Computed values

* Ca2PtH5 (calcium platinum hydride) in #65: r²SCAN net spin moment 0.0 Bohr magnetons per atom
* SrPo in Fm-3m: HSEsol net spin moment 0.0 Bohr magnetons per atom